| compound | symmetry | system | theory | remark | result |
|---|---|---|---|---|---|
| gas-phase dissociative ionization e⁻ + InMe2(NH2) → InMe(NH2) + CH3⁺ + 2 e⁻ | - | - | B2GP-PLYP-D3(BJ)//ωB97X-D3(BJ) | not checked against measurements | thermochemical onset at 0 K 12.44 eV |
| loss of one Cl atom from adsorbed BHCl to the Ni(111) surface, leaving BH* and Cl* | - | - | rev-vdW-DF2 | the saddle has no imaginary mode on a rigid slab | d(B–Cl) at the transition state for the bond being cleaved 1.95 Å; Bader charge on the adsorbate in the transition state (net) -0.22 e; ZPVE correction to the forward barrier height -0.01 eV |
| Pd3Pb | Pm-3m, #221 | r²SCAN geometry | LAK + Boltzmann transport with a constant relaxation time | the same calculation in r2SCAN missed its lab check on Hall coefficients for a constant mean free path | ordinary RH (295 K, B → 0) 29.0 ×10⁻¹⁰ m³/C |
| zinc blende BP | - | point defect N_P, electrically neutral | r²SCAN | - | separation between the nitrogen atom and each of its 4 nearest boron atoms 1.71 Å; k_stretch(N–B) for the 4 nearest B atoms 2.7 eV/Å² |
| the reaction SiF2N(CH3)2* → N(CH3)2* + SiF2* on Si-terminated tetragonal MoSi2(112) | - | - | r²SCAN+rVV10//rev-vdW-DF2 | not checked against measurements | reaction energy relative to isolated adsorbed species, without coadsorbate interactions 0.58 eV |
| the gas-phase reaction Al(CH3CH(CH3)O)(CH3)2 + Si(OH)2(OSiH3)2 → Al(OSi(OH)(OSiH3)2)(CH3)2 + CH3CH(CH3)OH | - | second reactant: a molecular model of a geminal silanol; surface modeled: silica | ωB97M-V//ωB97X-D3(BJ) | not checked against measurements; no saddle was found, and the real rate may be far lower; the pair has a much lower bound form, so the molecule may stay on the site instead | log10 of an upper limit on the reaction probability per collision at 400 °C in the high-pressure limit -0.1 |
| a-InGaZnO4 (cooling rate 3 K/ps) | - | O atom (bonded to 1 In, 1 Ga and 2 Zn at 1.90 to 2.25 Å), quenched sample no. 2, free of defects | r²SCAN | such values missed their lab check; a learned potential made the glass | ¹⁷O quadrupole coupling constant (C_Q) -2.44 MHz; ηQ 0.07 |
| P42/nmc tetragonal HfO2 containing 6.25% aluminum and 6.25% niobium on the metal sites | - | coherent with the (001) plane of the polar phase at +2% biaxial strain, in its own most stable orientation, one SQS supercell (Hf28Al2Nb2O64) | LDA | not checked against measurements; the tetragonal cell is distorted, and is tetragonal only on average | average ion-clamped dielectric constant ε∞ 5.06 |
| zinc blende GeSi | - | point defect K_Ge | DD-RSH-CAM | a further charge may be stable; a charge may not be stable | lowest stable charge state -1 e |
| Be-doped GaN (P63mc, 2.08% of Ga sites substituted, 9.2×10²⁰ cm⁻³) | - | periodic charge-neutral doping, pristine r2SCAN lattice constants, SOC not included | TASK on r²SCAN geometries | the same calculation in HSE06 missed its lab check | computed bandgap shift of the undoped host with the same number of holes and a uniform compensating background 0.028 eV; optical band gap widening (undoped host, same hole concentration, jellium background) 0.263 eV; hole effective mass from the plasma frequency (undoped host in jellium, same p) 1.41 m_e; unscreened ħω_p (undoped host, same hole concentration in jellium) 0.945 eV |
| Mo | Im-3m, #229 | point defect N_i, at 1 bar N2, assuming no compound formation | r²SCAN+rVV10 on rescaled r²SCAN geometries | the same calculation in r2SCAN missed its lab check on heats of solution | log10 of the nitrogen solubility (atoms per host atom) at 100 °C -10.3; log10 of the nitrogen solubility (atoms per host atom) at 400 °C -7.4; log10 of the nitrogen solubility (atoms per host atom) at 800 °C -6.1 |
| amorphous Si36F8O68 representing fluorosilicate glass (SiOF) with 7 at.% F | - | one triplet O2 molecule, diffusion bottleneck in a single cell, Si7O7 ring, centred 2.06 Å from the closest atom of the pristine glass, closest O···O contact 2.57 Å | PBE0-D3(BJ) on r²SCAN+rVV10 geometries | not checked against measurements; the glass is a bond-switching model; the search can miss sites where the gas takes an electron or reacts | Ea for permeation (highest transition state on the easiest route through the glass vs. the free gas) 0.59 eV; overall diffusion barrier along the optimal minimum-energy path (MEP) through the glass, referenced to the lowest-energy site 0.82 eV |
| the reaction Al(C2H5)(CH3)* → Al(C2H5)* + CH3* on Al-terminated Al3Ti(110) | - | - | harmonic transition-state theory on rev-vdW-DF2 | this method missed its lab check on barriers; no saddle, as the path falls straight to the products | log10(k1/s⁻¹), forward step, T = 200 °C 11.6; log10(k1/s⁻¹), forward step, T = 300 °C 11.7; log10(k1/s⁻¹), forward step, T = 400 °C 11.8; log10 of the reverse reaction rate per site in s⁻¹ at unit coverages and 300 °C 11.6 |
| initially bare amorphous HfO2, after replacing 10.0 O per nm² by 2 F each | - | reaction O(surface) + F2(g) → 2 F(surface) + 1/2 O2(g), 1.20 nm² cell | rev-vdW-DF2//r²SCAN+rVV10 | not checked against measurements; a rebuilt layer, which a real surface needn't reach; one patch of a glass that a learned potential made; the slab may be too thin | mean energy of reaction for building up this coverage from zero -4.55 eV |
| hydroxylated α-cristobalite SiO2(101) (single silanols, 4.9 OH/nm²) | - | band of the bend of OH bonded to Si (mixed with the Si-O stretch of OH bonded to Si; one mode per cell) at the reacting site before the step O-HfCl3* + H2S → O-HfCl2(SH)* + HCl (earlier: HfCl4 binds at O-H and loses Cl as HCl), cell area 1.6 nm² | rev-vdW-DF2 | such values missed their lab check in r2SCAN+rVV10 | band position (harmonic approximation) 895 1/cm |
| β-Si3N4 | P63/m, #176 | point defect Fe_Si, isotropic average, defect density 1e20 cm-3, -2 charge state, 4 unpaired spins, electron-phonon scattering not included | HSE06 (partly with r²SCAN force constants) + T-matrix and Boltzmann transport | the same calculation in r2SCAN missed its lab check on dopants that give free carriers; the defect's scattering is probably a little low; leaves out scattering by the defect's spin or reorientation; may not be converged in the phonon mesh; this method makes the pure crystal's conductivity far too high | 300 K thermal resistivity rise due to defects 9.1 m K/kW |
| tetragonal SnO2 (P42/mnm) with 2.08% of the O atoms replaced by S (1.1×10²¹ cm⁻³) | - | periodic array of neutral dopants, at the undoped r2SCAN lattice, site symmetry m, no spin-orbit coupling | TASK on r²SCAN geometries | not checked against measurements; another form is close in energy, and other methods may prefer it | number of delocalized host-band carriers per dopant atom 0.00 |
| acid hydrolysis of the Ga–As bond in the GaAs cluster model Ga(OH)2(H2O)-AsH2 by aqueous H3O⁺ | - | hydrolysis reaction, 2 additional explicit waters, etchant concentration 1 mol/L | LC-ωPBE-D3(BJ)/SMD//B3LYP-D4 | this method missed its lab check; includes the metal's uptake of water; the metal may hold too few waters | Gibbs free energy of association of the separated reactants into the reactant complex at 25 °C -20.4 kJ mol⁻¹; Gibbs energy of the first transition state relative to the separated reactants (3 H transfers, 25 °C) 36.1 kJ/mol; free-energy change at 25 °C from the separated reactants to the intermediate with the bond unbroken and no new group besides water on the metal -1.9 kJ mol⁻¹; Gibbs free energy of the product complex relative to the separated reactants at 25 °C -3.9 kJ mol⁻¹ |
| clean W(110) | - | Ga atom (in C4H10Ga; bonded to 2 C, and to 4 W of the surface) of reacted GaEt3 (split into C4H10Ga (on W) and C2H5 (on W)), θ = 0.88 nm⁻² | r²SCAN+rVV10 | other products may be lower | smallest bond length d(Ga–C) 1.99 Å; length of the longest gallium–carbon bond 2.06 Å; d_min(Ga_ads–W_surf) 2.61 Å; d_max(Ga–W) to the surface 3.02 Å; height above the topmost non-hydrogen atom of the adsorbate-free surface 2.1 Å |
| gas-phase dissociative ionization e⁻ + SiMeBr3 → SiMeBr2⁺ + Br + 2 e⁻ | - | - | B2GP-PLYP-D3(BJ)//ωB97X-D3(BJ) | not checked against measurements | thermochemical onset at 0 K 11.02 eV |
| gas-phase dissociative electron attachment e⁻ + Hacnac → CH3C(O)CHC(CH3)NH⁻ + CH3 | - | parent molecule: 4-methylamino-3-penten-2-one | B2GP-PLYP-D3(BJ)//ωB97X-D3(BJ) | not checked against measurements | thermochemical onset at 0 K 0.95 eV |
| gaseous Se(tBu)2 | - | - | PBE0-D3(BJ) | - | dipole moment 1.49 D; HOMO energy level -5.87 eV; computed HOMO-LUMO energy gap 5.63 eV; ZPE 640.4 kJ mol⁻¹; standard absolute molar entropy, 298 K 448 J/(mol K); harmonic IR peak position of the most intense band 3034 1/cm |
| gaseous NiCl2(py)⁺ | - | doublet, cation of: dichloro(pyridine)nickel | B2GP-PLYP-D3(BJ)//ωB97X-D3(BJ) | a ground state's spin is unsure | electronic energy of the quartet relative to the doublet 0.11 eV |
| loss of one H atom from adsorbed C2H2 to the surface, forming CHC* and H*, on Si-terminated Mo5Si3(110) | - | - | optB88-vdW//rev-vdW-DF2 | not checked against measurements | reaction energy relative to isolated adsorbed species, without coadsorbate interactions 0.48 eV |
| gas-phase electron-impact dissociative ionization e + GaH(OH) → Ga(OH)⁺ + H + 2e | - | - | PBE0-D3(BJ)//ωB97X-D3(BJ) | not checked against measurements | thermochemical onset at 0 K 10.55 eV |
| Si(001)-2×1 with adsorbed Cl on all spectator sites | - | band of the Si-Se stretch of SeH bonded to Si (mixed with the motion of the slab's own bonds; one mode per cell) at the reacting site after the step H2Se(g) → SeH* + H* (at the two atoms of one dimer (bare Si and bare Si)), cell area 2.4 nm² | GGA-PBEsol | not checked against measurements; the product may have lower forms; rough, from few k-points | total in-plane IR intensity per cell (both components added) 30 km/mol |
| Ta–Pt pair (neutral atoms, isolated) | - | most stable electronic state found, E = 0 for the dissociated atoms | scalar-relativistic Hartree-Fock | not checked against measurements | interaction energy at a separation of 0.45 Å 7514.8 eV; interaction energy at a separation of 0.5 Å 5286.7 eV; interaction energy at a separation of 0.6 Å 2665.7 eV; interaction energy at a separation of 0.7 Å 1453.5 eV; interaction energy at a separation of 0.8 Å 828.3 eV; interaction energy at a separation of 0.9 Å 485.7 eV |
| gas-phase electron-impact dissociative ionization e + MoH(CO)3 → Mo(CO)3⁺ + H + 2e | - | - | B2GP-PLYP-D3(BJ)//ωB97X-D3(BJ) | not checked against measurements | thermochemical onset at 0 K 9.76 eV |
| Hf0.5Zr0.5O2 + 6.25 at.% Al (cation basis), orthorhombic Pbca, antipolar, with 1.56% of O sites empty to balance the dopant charge | - | coherent with the (001) plane of the polar phase at 0% biaxial strain, in its own most stable orientation, one SQS supercell (Hf15Zr15Al2O63) | r²SCAN | not checked against measurements | computed E_gap (counting any defect levels) 4.20 eV |
| V_O with added H near the a-Al2O3/a-InGaZnO4 interface | - | in the amorphous InGaZnO4, 2.4 Å away from interface 1 | HSE | one site in one model; a nearby site is lower; a lower state of another sort isn't counted; a lower structure may be missing; the passivant doesn't stay bonded at the defect; includes a wider rearrangement of the stack; not checked against measurements | Eb (positive if bound) vs. interstitial H 4.7 Å into amorphous InGaZnO4, EF at the valence band maximum of amorphous InGaZnO4 0.26 eV; binding energy relative to interstitial H 4.7 Å into amorphous InGaZnO4, bound positive, midgap Fermi level of amorphous InGaZnO4 0.26 eV; Eb (positive if bound) vs. interstitial H 4.7 Å into amorphous InGaZnO4, EF at the conduction band minimum of amorphous InGaZnO4 0.26 eV |
| gas-phase electron-impact dissociative ionization e + MoOCl3 → MoOCl2⁺ + Cl + 2e | - | - | CCSD(T)//ωB97X-D3(BJ) | not checked against measurements; some of this molecule's thresholds have a large triples correction | thermochemical onset at 0 K 12.48 eV |
| Pt3O4 | Pm-3n, #223 | r²SCAN geometry | LAK + Boltzmann transport with a constant mean free path | the same calculation in r2SCAN missed its lab check | apparent carrier conc. n_Hall at 295 K (from magnitude of avg. RH) 5.72 ×10²² cm⁻³; carrier Hall mobility normalised to a mean free path of 1 nm at 295 K 0.654 cm2/V·s |